First-principles data

IrCuAs4 (No. 10), (110) surface
functional: r²SCAN+rVV10
surface energy: 0.80 J/m2